First-principles data

DFT-HSE06 predicts that ZnCu$_{5}$Au$_{4}$ (0 1 0) (C2/m) (3.9 Å thick layer) has a mean density of states in a window of roughly ±0.2 eV centred on E$_{F}$ of 0.301 states/eV per atom.